{"compound": "CuMgSe4Zn2", "space_group": "I-42m", "system": "ε_[100] = -2%, uniaxial", "method": "AM05", "remark": "doubtful: the average over energy may be far from the value at the Fermi level itself, and can even change the other way", "mean density of states in a window of roughly ±0.2 eV centred on EF [states/eV per atom]": 0.625}
{"compound": "Bi4Pb3", "space_group": "P-43m", "system": "P = 2 GPa", "method": "r²SCAN", "mean density of states in a window of roughly ±0.2 eV centred on EF [states/eV per atom]": 0.299}
{"compound": "AgHfZn2", "space_group": "Fm-3m", "method": "v2-sregTM", "mean density of states in a window of roughly ±0.2 eV centred on EF [states/eV per atom]": 0.452, "average electron speed at the Fermi level [10⁵ m/s]": 5.362}
{"compound": "Rh3Li2", "space_group": "R-3m", "method": "GGA-PBEsol", "mean density of states in a window of roughly ±0.2 eV centred on EF [states/eV per atom]": 0.944}
{"compound": "Al3Co2W3", "space_group": "P-62m", "system": "-1.2% isotropic strain within the (11-20) plane", "method": "HISS", "mean density of states in a window of roughly ±0.2 eV centred on EF [states/eV per atom]": 0.360, "strain-induced change in total energy [meV/atom]": 3.725, "average in-plane stress (σxx + σyy)/2 (tensile > 0) [GPa]": -3.729}
{"compound": "NiRh2Ru7", "space_group": "P3m1", "system": "-1.5% isotropic strain within the (0001) plane", "method": "HISS", "mean density of states in a window of roughly ±0.2 eV centred on EF [states/eV per atom]": 0.619, "strain-induced change in total energy [meV/atom]": 13.24, "average in-plane stress (σxx + σyy)/2 (tensile > 0) [GPa]": -11.54}
{"compound": "Co2NbTi3", "space_group": "P4/mmm", "method": "r²SCAN", "mean density of states in a window of roughly ±0.2 eV centred on EF [states/eV per atom]": 0.953, "G_VRH [GPa]": 54.74, "Hill-averaged Young's modulus [GPa]": 148.4, "C11 [GPa]": 254.2, "C12 [GPa]": 144.6, "C13 [GPa]": 137.7}
{"compound": "S2Se4Sn2Ta", "space_group": "Cm", "method": "vdW-DF3-opt1", "mean density of states in a window of roughly ±0.2 eV centred on EF [states/eV per atom]": 0.222}
{"compound": "Ge4Ni2Pt", "space_group": "R-3m", "system": "+1.2% isotropic strain within the (0001) plane", "method": "DFT-LDA", "mean density of states in a window of roughly ±0.2 eV centred on EF [states/eV per atom]": 0.332, "strain-induced change in total energy [meV/atom]": 3.765, "average in-plane stress (σxx + σyy)/2 (tensile > 0) [GPa]": 3.339}
{"compound": "Fe3Rh", "space_group": "Fm-3m", "method": "PBEsol+SOC", "mean density of states in a window of roughly ±0.2 eV centred on EF [states/eV per atom]": 0.654, "largest on-site spin moment [Bohr magnetons]": 2.797, "largest magnitude of the atomic orbital moment μL [Bohr magnetons]": 0.063}
{"compound": "Co2MgSi", "space_group": "Fm-3m", "method": "HSEsol", "mean density of states in a window of roughly ±0.2 eV centred on EF [states/eV per atom]": 0.165, "average electron speed at the Fermi level [10⁵ m/s]": 5.341}
{"compound": "AlMo", "space_group": "C2/m", "method": "vdW-DF", "mean density of states in a window of roughly ±0.2 eV centred on EF [states/eV per atom]": 0.658}
{"compound": "Al4CuNb5", "space_group": "P4/mmm", "system": "under biaxial strain of +1.6% in the (110) plane, other dimensions fixed", "method": "optPBE-vdW", "mean density of states in a window of roughly ±0.2 eV centred on EF [states/eV per atom]": 0.630, "strain-induced change in total energy [meV/atom]": 7.162, "average in-plane stress (σxx + σyy)/2 (tensile > 0) [GPa]": 4.361}
{"compound": "C49 Si2Zr", "system": "P = 15 GPa", "method": "GGA-PBEsol", "mean density of states in a window of roughly ±0.2 eV centred on EF [states/eV per atom]": 0.185}
{"compound": "PdWZr6", "space_group": "I4/mmm", "system": "at the lattice parameters of Nb6WPd", "method": "AM05", "mean density of states in a window of roughly ±0.2 eV centred on EF [states/eV per atom]": 1.206}
{"compound": "Hf2Pt3Si4", "space_group": "P-3m1", "method": "HSE", "mean density of states in a window of roughly ±0.2 eV centred on EF [states/eV per atom]": 0.256}
{"compound": "CaAu5Si2", "space_group": "Immm", "system": "+0.5% uniaxial strain along [010]", "method": "rMS-RPBEl", "mean density of states in a window of roughly ±0.2 eV centred on EF [states/eV per atom]": 0.309}
{"compound": "Al2Nb", "space_group": "P6_422", "system": "at the lattice parameters of WAl2", "method": "GGA-PBEsol", "mean density of states in a window of roughly ±0.2 eV centred on EF [states/eV per atom]": 0.814}
{"compound": "Ag7Al", "space_group": "Fmmm", "system": "[010], [100] shear strain component = +3%", "method": "SG4", "mean density of states in a window of roughly ±0.2 eV centred on EF [states/eV per atom]": 0.288}
{"compound": "Au4Hf", "space_group": "I4/mmm", "system": "at the lattice parameters of NbAu4", "method": "r²SCAN", "mean density of states in a window of roughly ±0.2 eV centred on EF [states/eV per atom]": 0.518}
{"compound": "Pt5Rh3", "space_group": "R-3m", "method": "r²SCAN", "remark": "doubtful", "mean density of states in a window of roughly ±0.2 eV centred on EF [states/eV per atom]": 1.793}
{"compound": "CuPdSSbSe", "space_group": "Cmc2_1", "method": "BEEF-vdW", "mean density of states in a window of roughly ±0.2 eV centred on EF [states/eV per atom]": 0.492}
{"compound": "VRh", "space_group": "P4/mmm", "method": "PBEsol+SOC", "mean density of states in a window of roughly ±0.2 eV centred on EF [states/eV per atom]": 1.080}
{"compound": "PtAl2", "space_group": "I4/mmm", "method": "r²SCAN", "mean density of states in a window of roughly ±0.2 eV centred on EF [states/eV per atom]": 0.223, "average electron speed at the Fermi level [10⁵ m/s]": 9.888}